Computed values

crystal	case	functional	remark	result
Si0.5Ge0.5(100), with OH on each dimer's Si and H on its Ge, on alternate sides of the row	HfCl4 adsorbed on a full inhibitor layer of (dimethylamino)trimethylsilane (bound by SiMe3(NMe2) + H* → SiC3H9* + C2H7N; 3.3 per nm²), 1.22 nm² cell	transition-state theory on HSE06-D3(BJ)//r2SCAN+rVV10	not checked against measurements; one random arrangement of the alloy; with estimated vibrations	log10(k_des/s⁻¹) for molecular desorption at 150 °C 12.7
β-Si3N4(0001) with 6.0 Cl and 6.0 NH per nm²	RuO4 adsorbed, 1.50 nm² cell	transition-state theory on optB88-vdW//r2SCAN+rVV10	not checked against measurements	log10(k_des/s⁻¹) for molecular desorption at 150 °C 12.5; log10(k_des/s⁻¹) for molecular desorption at 250 °C 13.0
bare TiN(100) surface	bis(cyclopentadienyl)nickel adsorbed on a full inhibitor layer of aniline (bound by aniline → C6H6N* + ½ H2; 4.5 per nm²), 1.78 nm² surface unit cell	transition-state theory on rev-vdW-DF2//r2SCAN+rVV10	not checked against measurements; its electronic state is in doubt; with estimated vibrations	log10(k_des/s⁻¹) for molecular desorption at 150 °C 12.9
disordered RuO2 layer on Ru(0001), with 3.8 OH per nm² (a model of ruthenium's native oxide)	inhibitor layer of pyridine (bound by pyridine → pyridine*), 1.57 nm² cell, 0.6 molecules per nm²	transition-state theory on optB88-vdW//r2SCAN+rVV10	r2SCAN+rVV10 missed its lab check on layers' densities and losses; its electronic state is in doubt; one patch of a glass that a learned potential made	log10(k_des/s⁻¹) for molecular desorption at 150 °C -0.4; log10(k_des/s⁻¹) for molecular desorption at 250 °C 3.0; log10(k_des/s⁻¹) for molecular desorption at 350 °C 5.3; log10(k_des/s⁻¹) for molecular desorption at 450 °C 6.9
bare (110) face of tungsten	tricarbonyl(cycloheptatriene)molybdenum adsorbed on a full inhibitor layer of 3-hexyne (bound by hexyne → C6H9* + ½ H2; 3.4 per nm²), less one molecule per cell,, 1.48 nm² surface unit cell	transition-state theory on optB88-vdW//r2SCAN+rVV10	not checked against measurements; it binds more strongly between the inhibitors; with estimated vibrations	log10(k_des/s⁻¹) for molecular desorption at 150 °C 8.4; log10(k_des/s⁻¹) for molecular desorption at 250 °C 11.0; log10(k_des/s⁻¹) for molecular desorption at 350 °C 12.7
methylated amorphous SiO2 (a model of SiOCH), with 2.8 Si-CH3 and 1.4 OH per nm², carrying the product of O-H* + CoCp(CO)2 → O-Co(CO)2* + CpH	H2 adsorbed, 1.45 nm² surface unit cell	transition-state theory on ωB97M-V//r2SCAN+rVV10	not checked against measurements; a structure isn't fully relaxed; one patch of a glass that a learned potential made; the slab may have a lower form	log10(k_des/s⁻¹) for molecular desorption at 150 °C 12.5; log10(k_des/s⁻¹) for molecular desorption at 250 °C 12.9
hydroxylated monoclinic HfO2(-111), with 2.3 terminal OH and 2.3 bridging OH per nm²	(cyclopentadienyl)tris(dimethylamido)hafnium adsorbed, 1.31 nm² cell	transition-state theory on rev-vdW-DF2//r2SCAN+rVV10	not checked against measurements	log10(k_des/s⁻¹) for molecular desorption at 150 °C 11.4
bare Co(0001)	MoO2Cl2 adsorbed on a full inhibitor layer of butylphosphonic acid (bound by BuPO3H2 → PC4H10O3* + ½ H2; 5.4 per nm²), 1.47 nm² cell	transition-state theory on optB88-vdW//r2SCAN+rVV10	not checked against measurements; with estimated vibrations	log10(k_des/s⁻¹) for molecular desorption at 250 °C 13.0
bare (0001) face of ruthenium	(cyclopentadienyl)tris(dimethylamido)hafnium adsorbed on a full inhibitor layer of butyltrihydroxysilane (bound by Si(nBu)(OH)3 → SiC4H11O3* + ½ H2; 5.1 per nm²), less one molecule per cell,, 1.57 nm² surface unit cell	transition-state theory on r2SCAN+rVV10	not checked against measurements; the reference layer relaxed to a lower form; with estimated vibrations	log10(k_des/s⁻¹) for molecular desorption at 150 °C 11.7
clean CoSi2(111) surface with Si-Co-Si trilayer termination	tetrakis(dimethylamido)hafnium adsorbed on a full inhibitor layer of butanethiol (bound by BuSH → C4H9S* + H*; 3.6 per nm²), 1.10 nm² surface unit cell	transition-state theory on rev-vdW-DF2//r2SCAN+rVV10	not checked against measurements; with estimated vibrations	log10(k_des/s⁻¹) for molecular desorption at 150 °C 11.7
amorphous Ta2O5 with 4.7 OH per nm², carrying the product of Ru(PhEt)(Et-chd) → RuC8H12* + C8H10* (and then C8H10 leaves to the gas)	H2 adsorbed, 1.27 nm² surface unit cell	transition-state theory on HSE06-D3(BJ)//r2SCAN+rVV10	not checked against measurements; includes a rearrangement of the surface; one patch of a glass that a learned potential made; the precursor's own reaction is doubtful; the slab has a lower form	log10(k_des/s⁻¹) for molecular desorption at 150 °C 12.7
amorphous TiO2 (4.1 OH/nm²) after O-H* + RuCp2 → O-Ru(C5H5)* + CpH	H2 adsorbed, 1.46 nm² surface unit cell	transition-state theory on optB88-vdW//r2SCAN+rVV10	not checked against measurements; includes a rearrangement of the surface; one patch of a glass that a learned potential made	log10(k_des/s⁻¹) for molecular desorption at 150 °C 12.8
hexagonal-phase La2O3(0001) hydroxylated to 10.0 OH groups/nm²	tetrakis(dimethylamido)hafnium adsorbed on a full inhibitor layer of butanethiol (bound by BuSH + OH* → C4H9S* + H2O; 5.8 per nm²), less one molecule per cell,, 1.20 nm² surface unit cell	transition-state theory on optB88-vdW//r2SCAN+rVV10	not checked against measurements; the slab has a lower form; the surface has many forms, and lower ones may exist; with estimated vibrations	log10(k_des/s⁻¹) for molecular desorption at 150 °C 8.4; log10(k_des/s⁻¹) for molecular desorption at 250 °C 10.5; log10(k_des/s⁻¹) for molecular desorption at 350 °C 11.8
amorphous WO3 with 4.1 OH per nm² (a model of tungsten's native oxide), carrying the product of O-H* + MoCp2H2 → O-MoH2(C5H5)* + CpH	H2 adsorbed, 1.46 nm² surface unit cell	transition-state theory on HSE06-D3(BJ)//r2SCAN+rVV10	not checked against measurements; one patch of a glass that a learned potential made	log10(k_des/s⁻¹) for molecular desorption at 150 °C 12.9; log10(k_des/s⁻¹) for molecular desorption at 250 °C 13.0; log10(k_des/s⁻¹) for molecular desorption at 350 °C 13.1; log10(k_des/s⁻¹) for molecular desorption at 450 °C 13.1
hydroxylated monoclinic ZrO2(-111), with 4.5 bridging OH per nm², carrying the product of Mo(C6H6)2 → Mo(C6H6)* + C6H6	H2 adsorbed, 1.33 nm² surface unit cell	transition-state theory on rev-vdW-DF2//r2SCAN+rVV10	not checked against measurements; the precursor's own reaction is doubtful	log10(k_des/s⁻¹) for molecular desorption at 350 °C 13.1; log10(k_des/s⁻¹) for molecular desorption at 450 °C 13.1
(2×1) oxygen-covered Mo(110) surface (½ ML in threefold sites)	HfCl4 adsorbed on a full inhibitor layer of butanethiol (bound by BuSH → C4H9S* + ½ H2; 5.0 per nm²), less one molecule per cell,, 1.82 nm² surface unit cell	transition-state theory on optB88-vdW//r2SCAN+rVV10	not checked against measurements; the reference layer relaxed to a lower form; with estimated vibrations	log10(k_des/s⁻¹) for molecular desorption at 150 °C 10.9; log10(k_des/s⁻¹) for molecular desorption at 250 °C 12.0; log10(k_des/s⁻¹) for molecular desorption at 350 °C 12.7
ZnO(0001) (wurtzite, hydroxylated, bridging OH 5.6/nm²)	tetrakis(dimethylamido)hafnium adsorbed on a full inhibitor layer of aniline (bound by aniline + OH* → C6H6N* + H2O; 4.9 per nm²), less one molecule per cell,, 1.44 nm² surface unit cell	transition-state theory on r2SCAN+rVV10	not checked against measurements; the polar slab has an unscreened field; with estimated vibrations	log10(k_des/s⁻¹) for molecular desorption at 150 °C 12.1
AlN(0001), with NH2 on three in four of the top Al atoms and NH3 on the rest, carrying the product of N-H* + Ru(acac)2(CO)2 → N-Ru(acac)(CO)2* + Hacac	H2 adsorbed, 1.00 nm² surface unit cell	transition-state theory on HSE06-D3(BJ)//r2SCAN+rVV10	not checked against measurements; the polar slab has an unscreened field; the precursor's own reaction is doubtful	log10(k_des/s⁻¹) for molecular desorption at 450 °C 13.1
Cu(100), with half a layer of Cl in fourfold hollows (c(2×2))	MoO2Cl2 adsorbed, 1.01 nm² cell	transition-state theory on optB88-vdW//r2SCAN+rVV10	not checked against measurements	log10(k_des/s⁻¹) for molecular desorption at 150 °C 11.9; log10(k_des/s⁻¹) for molecular desorption at 250 °C 12.7
Cu2O(100) with 5.6 μ-OH/nm² (a copper native-oxide model) bearing the O-WF5* product of O-H* + WF6 → O-WF5* + HF	H2 adsorbed, 1.43 nm² surface unit cell	transition-state theory on rev-vdW-DF2//r2SCAN+rVV10	not checked against measurements	log10(k_des/s⁻¹) for molecular desorption at 350 °C 13.1; log10(k_des/s⁻¹) for molecular desorption at 450 °C 13.0
amorphous Al2O3 with 7.2 OH per nm²	MoF6 adsorbed on a full inhibitor layer of ethanol (bound by EtOH + OH* → C2H5O* + H2O; 5.4 per nm²), 1.11 nm² cell	transition-state theory on optB88-vdW//r2SCAN+rVV10	not checked against measurements; one patch of a glass that a learned potential made; the adsorbed precursor has a lower state, perhaps behind a barrier; the slab has a lower form; with estimated vibrations	log10(k_des/s⁻¹) for molecular desorption at 250 °C 13.0
H-terminated Si(110) (one H per top-layer Si atom)	tricarbonyl(2,3-dimethylbutadiene)ruthenium adsorbed, 1.25 nm² surface unit cell	transition-state theory on HSE06-D3(BJ)//r2SCAN+rVV10	not checked against measurements	log10(k_des/s⁻¹) for molecular desorption at 150 °C 12.5
4H-SiC(0001), with one H on each top Si atom	MoCl5 adsorbed, 0.98 nm² cell	transition-state theory on optB88-vdW//r2SCAN+rVV10	not checked against measurements; on the hexagonally stacked one of this polytype's two terraces	log10(k_des/s⁻¹) for molecular desorption at 150 °C 12.0; log10(k_des/s⁻¹) for molecular desorption at 250 °C 12.9
amorphous MoO3 with 4.1 OH per nm² (a model of molybdenum's native oxide)	MoO2Cl2 adsorbed on a full inhibitor layer of acetic acid (bound by AcOH + OH* → C2H3O2* + H2O; 4.1 per nm²), less one molecule per cell,, 1.46 nm² cell	transition-state theory on optB88-vdW//r2SCAN+rVV10	not checked against measurements; a structure isn't fully relaxed; one patch of a glass that a learned potential made; the reference layer relaxed to a lower form; with estimated vibrations	log10(k_des/s⁻¹) for molecular desorption at 250 °C 11.8